K4AgAuSbAs (Cm); GGA-PBEsol; average electron effective mass: 0.31 mₑ
CsK₂CoF₅ (P4/mbm); r²SCAN; magnetic moment per atom: 0.3 μB per atom
SnGe (P63mc), -0.8% uniaxial strain along [11-20]; GGA-PBE; lowest zone-center optical phonon frequency (negative if imaginary): 37.61 cm^-1
Ir₂Si₃ (P3̄m1); LDA (VWN); density of electronic states g(E) within roughly 0.2 eV on either side of the Fermi level: 0.238 states/eV per atom
rutile TiO₂; GGA-PBEsol; volumetric mass density: 4.281 g/cm³; mean nearest-neighbor separation: 1.942 Å; a: 4.591 Å; unit cell dimension c: 2.939 Å; shortest interatomic distance involving Ti: 1.942 Å; vs observed: density = 4.25 g/cm³ (rutile), a = 4.594, c = 2.958 Å (rutile, 298 K)
Lu5Cr2In2Al2 (Pbam); GGA-PBE; magnetic moment per atom: 0.6 μB per atom
ScCo₆Ge₆ (P6/mmm); LDA; E_f: -0.4 eV per atom
IrCuAl₃ (P3m1); PET-OMat-S (machine-learned potential); G_VRH: 73.71 GPa; VRH-averaged elastic modulus E: 186.4 GPa; c11: 225.6 GPa; c12: 93.37 GPa; c13: 66.55 GPa; c33: 284.7 GPa
ilmenite-type MnNiO₃; r2SCAN+rVV10; c44: 114.6 GPa; largest on-site spin moment: 2.410 Bohr magnetons; νH: 0.279; longitudinal sound speed in the polycrystalline material: 8.007 km/s; transverse acoustic velocity vT in polycrystalline form: 4.430 km/s; elastic-constant Debye temperature TD: 700.9 K; vs observed: ordered moment = 2.2 μB (for Mn, neutron diffraction)
half-Heusler LuPtBi (F-43m); r²SCAN; compression modulus: 103 GPa
VFeSi (F4̄3m); PET-OMat-S (machine-learned potential); G_VRH: 69.40 GPa; VRH-averaged elastic modulus E: 184.0 GPa; c11: 268.6 GPa; c12: 129.0 GPa; c44: 69.13 GPa; νH: 0.325
TaWN₂ (P4/mmm); r²SCAN; density of electronic states g(E) within roughly 0.2 eV on either side of the Fermi level: 0.510 states/eV per atom